First-principles data

formula; case; theory; remark; log₁₀ of the uptake-rate ratio of TiSi2(001) to SiO2 at 150 °C; log₁₀ of the uptake-rate ratio of TiSi2(001) to SiO2 at 250 °C; log₁₀ of the uptake-rate ratio of TiSi2(001) to SiO2 at 350 °C
bare C54-TiSi2(001) vs. a-SiO2 (4.1 OH/nm²); initial uptake of bis(cyclopentadienyl)dimethylhafnium with no inhibitor, precursor supplied at 10 Pa; transition-state theory on optB88-vdW//r2SCAN+rVV10 (no better than guessing on published processes); "r2SCAN+rVV10 missed its lab check on sticking probabilities; first steps on ideal surfaces, not a film's selectivity; one patch of a glass that a learned potential made; the slab has a lower form; this approach missed its lab check on selectivity"; 0.0; 0.0; 0.0